DFT results

Q: What does HSE06 on r2SCAN geometries give for an O atom (bonded to 2 In and 2 Zn; to 1 In and 3 Zn without the defect; 3.52 Å from the defect) at an O vacancy holding two H (charge +2; as one H on metal and a hydroxyl; the missing O was bonded to 1 Ga and 3 Zn; nearest metals Zn at 1.9 Å, Zn at 2.0 Å, Zn at 2.3 Å, Ga at 3.1 Å and Zn at 3.4 Å) in amorphous indium gallium zinc oxide with an atomic ratio of In:Ga:Zn = 2:1:3 (remark: such values missed their lab check; a learned potential made the glass)?
A: The ¹⁷O C_Q is 2.10 MHz.